{"formula": "Ti6C2N", "sg": "P42/mnm", "xc": "r²SCAN", "theoretical density [g cm⁻³]": 4.68, "energy relative to competing phases [meV/atom]": 6, "energy of cohesion [eV atom⁻¹]": 6.32, "density of states at the Fermi energy [per eV per atom]": 0.57}